First-principles data

1. amorphous InGaZnO$_{4}$, O atom (bonded to 1 In and 2 Ga; 2.60 Å from the defect) at interstitial H (charge -1; as a hydroxyl; nearest metals In at 2.4 Å, Zn at 2.5 Å, Ga at 2.6 Å, Zn at 2.9 Å and In at 3.0 Å): r²SCAN (remark: such values missed their lab check; a learned potential made the glass; the structure isn't a minimum in HSE06; it may ionize in a larger cell; metals trap two of the electrons, and in HSE06 such forms are almost never as stable as charge +1) quadrupole coupling C_Q of ¹⁷O 6.30 MHz, field-gradient asymmetry η 0.15